Calculated properties

When orthorhombic UWN₂ (Pnma) is calculated with DFT (r2SCAN), the V/N is 12.3 Å3/atom.

When monoclinic Os₃C₄O₄I₈ (C2/m) is calculated with r²SCAN+D3, the V/N is 27.5 Å3/atom.

We ran DFT (r2SCAN) on orthorhombic Cs₃AuPb₄ (Pmmn) and found that its V/N is 45.7 Å3/atom.

We ran r²SCAN+rVV10 on monoclinic NiZrTiS₄ (Cm) and found that its V/N is 18.2 Å3/atom.

When monoclinic CsBH₄S₄ (Cc) is calculated with DFT (r2SCAN), the V/N is 23.1 Å3/atom.

When Cs3LiBS4 (C2/m) is calculated with DFT (r2SCAN), the V/N is 34.2 Å3/atom.

We ran r²SCAN+rVV10 on NaAlTe2 (I4/mcm) and found that its V/N is 28.7 Å3/atom.

We ran DFT (PBEsol) on LiAl(CN2)2 (Pnnm) and found that its V/N is 9.8 Å3/atom.